Simulation summary

* tetragonal LaAgSb2 (space group P4/nmm): r2SCAN+rVV10 spin polarisation of the current, negative for the minority spin 0.0 %
* trigonal LiY2RuI2 (space group P-3m1): r2SCAN+rVV10 spin polarisation of the current, negative for the minority spin 0.0 %, root-mean-square Fermi velocity 4.01 10⁵ m/s, lowest plasma frequency of any direction 0.42 eV, resistivity times mean free path 33.3 10⁻¹⁶ Ω m², resistivity times mean free path, along the best axis 22.5 10⁻¹⁶ Ω m², highest plasma frequency of any direction 3.02 eV
* monoclinic Ga3Al (space group Cm): r2SCAN+rVV10 spin polarisation of the current, negative for the minority spin 0.0 %, root-mean-square Fermi velocity 10.49 10⁵ m/s, lowest plasma frequency of any direction 2.10 eV, resistivity times mean free path 29.6 10⁻¹⁶ Ω m², resistivity times mean free path, along the best axis 16.3 10⁻¹⁶ Ω m², resistivity times mean free path, along the worst axis 93.5 10⁻¹⁶ Ω m²
* tetragonal Fe2PtCu (space group P4/mmm): DFT (r2SCAN) spin polarisation of the current, negative for the minority spin 47 %, lowest plasma frequency of any direction 6.35 eV, highest plasma frequency of any direction 6.79 eV, resistivity times mean free path 8.3 10⁻¹⁶ Ω m², resistivity times mean free path, along the best axis 7.5 10⁻¹⁶ Ω m², resistivity times mean free path, along the worst axis 10.5 10⁻¹⁶ Ω m²
* Ba2GeS (space group Pnma): r2SCAN+rVV10 spin polarisation of the current, negative for the minority spin 0.0 %, root-mean-square Fermi velocity 2.89 10⁵ m/s, lowest plasma frequency of any direction 0.35 eV, resistivity times mean free path 256.1 10⁻¹⁶ Ω m², resistivity times mean free path, along the best axis 135.2 10⁻¹⁶ Ω m², resistivity times mean free path, along the worst axis 823.5 10⁻¹⁶ Ω m²
* Mn2AgAu (space group I4/mmm): DFT (r2SCAN) spin polarisation of the current, negative for the minority spin 0.0 %, lowest plasma frequency of any direction 5.22 eV, highest plasma frequency of any direction 5.24 eV, resistivity times mean free path 13.1 10⁻¹⁶ Ω m², resistivity times mean free path, along the best axis 12.7 10⁻¹⁶ Ω m², resistivity times mean free path, along the worst axis 13.3 10⁻¹⁶ Ω m²
* tetragonal KW4O8 (space group I4/m): DFT (r2SCAN) spin polarisation of the current, negative for the minority spin 0.0 %, lowest plasma frequency of any direction 0.45 eV, highest plasma frequency of any direction 2.87 eV, resistivity times mean free path 47.0 10⁻¹⁶ Ω m², resistivity times mean free path, along the best axis 17.3 10⁻¹⁶ Ω m², resistivity times mean free path, along the worst axis 338.4 10⁻¹⁶ Ω m²
* tetragonal SrSnP (space group P4/nmm): DFT (r2SCAN) spin polarisation of the current, negative for the minority spin 0.0 %, lowest plasma frequency of any direction 1.87 eV, highest plasma frequency of any direction 4.90 eV, resistivity times mean free path 26.4 10⁻¹⁶ Ω m², resistivity times mean free path, along the best axis 19.9 10⁻¹⁶ Ω m², resistivity times mean free path, along the worst axis 76.3 10⁻¹⁶ Ω m²
* monoclinic YCCl (space group C2/m): r2SCAN+rVV10 spin polarisation of the current, negative for the minority spin 0.0 %, root-mean-square Fermi velocity 7.13 10⁵ m/s, lowest plasma frequency of any direction 0.41 eV, resistivity times mean free path 23.9 10⁻¹⁶ Ω m², resistivity times mean free path, along the best axis 12.8 10⁻¹⁶ Ω m², highest plasma frequency of any direction 5.52 eV
* antiperovskite Ca3GeN: DFT (r2SCAN) spin polarisation of the current, negative for the minority spin -30 %, lowest plasma frequency of any direction 2.92 eV, highest plasma frequency of any direction 2.92 eV, resistivity times mean free path 22.0 10⁻¹⁶ Ω m², resistivity times mean free path, along the best axis 22.0 10⁻¹⁶ Ω m², resistivity times mean free path, along the worst axis 22.0 10⁻¹⁶ Ω m²
* hexagonal La3ZrBi2Sb3 (space group P63/mcm): r2SCAN+rVV10 spin polarisation of the current, negative for the minority spin 0.0 %, root-mean-square Fermi velocity 5.02 10⁵ m/s, lowest plasma frequency of any direction 1.49 eV, resistivity times mean free path 38.2 10⁻¹⁶ Ω m², resistivity times mean free path, along the best axis 19.2 10⁻¹⁶ Ω m², resistivity times mean free path, along the worst axis 75.7 10⁻¹⁶ Ω m²
* orthorhombic Ca2Pd2Si (space group Fdd2): DFT (r2SCAN) spin polarisation of the current, negative for the minority spin 0.0 %, lowest plasma frequency of any direction 1.21 eV, highest plasma frequency of any direction 2.50 eV, resistivity times mean free path 48.1 10⁻¹⁶ Ω m², resistivity times mean free path, along the best axis 33.9 10⁻¹⁶ Ω m², resistivity times mean free path, along the worst axis 101.7 10⁻¹⁶ Ω m²
* rhombohedral Ca3Hg4Po (space group R-3m): DFT-PBEsol spin polarisation of the current, negative for the minority spin 0.0 %, ratio of the middle to the lowest plasma frequency 4.5
* hexagonal ZrRuSi (space group P-62m): r2SCAN+rVV10 spin polarisation of the current, negative for the minority spin 0.0 %, root-mean-square Fermi velocity 4.95 10⁵ m/s, lowest plasma frequency of any direction 2.14 eV, resistivity times mean free path 15.3 10⁻¹⁶ Ω m², resistivity times mean free path, along the best axis 6.7 10⁻¹⁶ Ω m², resistivity times mean free path, along the worst axis 42.0 10⁻¹⁶ Ω m²
* monoclinic Ca5Au2 (space group C2/c): r2SCAN+rVV10 spin polarisation of the current, negative for the minority spin 0.0 %, root-mean-square Fermi velocity 3.62 10⁵ m/s, lowest plasma frequency of any direction 2.74 eV, resistivity times mean free path 22.7 10⁻¹⁶ Ω m², resistivity times mean free path, along the best axis 20.0 10⁻¹⁶ Ω m², resistivity times mean free path, along the worst axis 24.6 10⁻¹⁶ Ω m²
* CaCuI (space group P-3m1): DFT (r2SCAN) spin polarisation of the current, negative for the minority spin 0.0 %, lowest plasma frequency of any direction 1.05 eV, highest plasma frequency of any direction 3.53 eV, resistivity times mean free path 36.8 10⁻¹⁶ Ω m², resistivity times mean free path, along the best axis 26.4 10⁻¹⁶ Ω m², resistivity times mean free path, along the worst axis 174.9 10⁻¹⁶ Ω m²
* tetragonal CoAl3Te (space group P4/nmm): r2SCAN+rVV10 spin polarisation of the current, negative for the minority spin 0.0 %, root-mean-square Fermi velocity 4.83 10⁵ m/s, lowest plasma frequency of any direction 1.35 eV, resistivity times mean free path 20.7 10⁻¹⁶ Ω m², resistivity times mean free path, along the best axis 14.7 10⁻¹⁶ Ω m², resistivity times mean free path, along the worst axis 110.8 10⁻¹⁶ Ω m²
* orthorhombic trinickel phosphide (space group Pnma): DFT-PBEsol spin polarisation of the current, negative for the minority spin 0.0 %
* orthorhombic YNbCo2Ge2Si2 (space group Immm): DFT (r2SCAN) spin polarisation of the current, negative for the minority spin 0.0 %, lowest plasma frequency of any direction 2.26 eV, highest plasma frequency of any direction 2.95 eV, resistivity times mean free path 23.3 10⁻¹⁶ Ω m², resistivity times mean free path, along the best axis 19.1 10⁻¹⁶ Ω m², resistivity times mean free path, along the worst axis 31.4 10⁻¹⁶ Ω m²
* K4AgSnBi2 (space group Pma2): r2SCAN+rVV10 spin polarisation of the current, negative for the minority spin 0.0 %, root-mean-square Fermi velocity 6.98 10⁵ m/s, lowest plasma frequency of any direction 0.21 eV, resistivity times mean free path 105.7 10⁻¹⁶ Ω m², resistivity times mean free path, along the best axis 46.0 10⁻¹⁶ Ω m², highest plasma frequency 3.35 eV
* tetragonal BaCu6P2 (space group I4/mmm): r2SCAN+rVV10 spin polarisation of the current, negative for the minority spin 0.0 %, root-mean-square Fermi velocity 5.28 10⁵ m/s, lowest plasma frequency of any direction 4.28 eV, resistivity times mean free path 13.5 10⁻¹⁶ Ω m², resistivity times mean free path, along the best axis 12.9 10⁻¹⁶ Ω m², resistivity times mean free path, along the worst axis 14.8 10⁻¹⁶ Ω m²
* monoclinic RhTe3 (space group C2/m): r2SCAN+D4 spin polarisation of the current, negative for the minority spin 0.0 %, root-mean-square Fermi velocity 4.73 10⁵ m/s, lowest plasma frequency of any direction 1.40 eV, highest plasma frequency 3.37 eV, resistivity times mean free path 34.0 10⁻¹⁶ Ω m², resistivity times mean free path, along the best axis 23.5 10⁻¹⁶ Ω m²
* Na2Re3O9 (space group P-3m1): DFT (r2SCAN) spin polarisation of the current, negative for the minority spin 0.0 %, lowest plasma frequency of any direction 5.66 eV, highest plasma frequency of any direction 5.90 eV, resistivity times mean free path 11.1 10⁻¹⁶ Ω m², resistivity times mean free path, along the best axis 10.8 10⁻¹⁶ Ω m², resistivity times mean free path, along the worst axis 11.8 10⁻¹⁶ Ω m²
* hexagonal Zr3Mo3SiP2 (space group P-62m): DFT (r2SCAN) spin polarisation of the current, negative for the minority spin 0.0 %, lowest plasma frequency of any direction 2.02 eV, highest plasma frequency of any direction 3.32 eV, resistivity times mean free path 21.8 10⁻¹⁶ Ω m², resistivity times mean free path, along the best axis 12.6 10⁻¹⁶ Ω m², resistivity times mean free path, along the worst axis 34.2 10⁻¹⁶ Ω m²